{"formula": "NaCl-type gadolinium bismuthide", "xc": "r²SCAN+rVV10", "net magnetic moment μ [μB per atom]": 0.0}
{"formula": "Ni7Al2O10", "sg": "P-3m1, No. 164", "xc": "r²SCAN+U", "remark": "the magnetic order is undecided", "maximum magnetic moment on an individual atom [Bohr magnetons]": 1.68, "spontaneous magnetization [T]": 0.13}
{"formula": "Cu3Tc4O12", "sg": "Im-3, No. 204", "xc": "r²SCAN", "ρ [g cm⁻³]": 6.38, "cohesive energy of the solid [eV per atom]": 5.09, "DOS at EF [per eV per atom]": 0.23}
{"formula": "RaRuPdSb2", "sg": "P4/nmm, No. 129", "xc": "r²SCAN", "incompressibility [GPa]": 56}
{"formula": "Gd4AsP2", "sg": "C2/c, No. 15", "xc": "r²SCAN", "volume [Å3/atom]": 27}
{"formula": "SrPd2As2", "sg": "I4/mmm, No. 139", "xc": "r²SCAN", "incompressibility [GPa]": 90}
{"formula": "Cr3O5", "sg": "C2/c, No. 15", "xc": "PBE", "volume [Å3/atom]": 10}
{"formula": "Bi2HfTeO7", "sg": "P1, No. 1", "xc": "r²SCAN+D3", "net magnetic moment μ [μB per atom]": 0.0}
{"formula": "BaSbN", "sg": "Pnma, No. 62", "xc": "r²SCAN+rVV10", "net magnetic moment μ [μB per atom]": 0.0}
{"formula": "Cs4Sn3I2Br10", "sg": "C2/m, No. 12", "xc": "r²SCAN+rVV10", "ρ [g cm⁻³]": 4.43, "energy above the convex hull of competing phases [meV/atom]": 26, "cohesive energy of the solid [eV per atom]": 2.97}
{"formula": "MnNb2O6 (manganese niobate)", "sg": "P42/mnm, No. 136", "xc": "r²SCAN", "maximum magnetic moment on an individual atom [Bohr magnetons]": 4.06, "spontaneous magnetization [T]": 0.00, "energy gain of the FM state over the most stable alternative spin configuration [meV per magnetic atom]": -14}
{"formula": "Mg2BeSe3", "sg": "Cmc21, No. 36", "xc": "r²SCAN", "high-frequency dielectric constant ε∞ (r2SCAN)": 4.69}